First-principles data

At the r2SCAN level, Zn5Al7 in No. 164 shows an average vacancy-set energy of 0.55 eV. Experimentally, RuTe2 (Pa-3) has a density of 9.066 g/cm³ (pyrite). According to r²SCAN+rVV10, pyrite-type RuTe2 has a density ρ of 8.96 g/cc, a ΔE vs. competing phases of -411 meV per atom and a cohesive energy Ec of 4.31 eV/atom.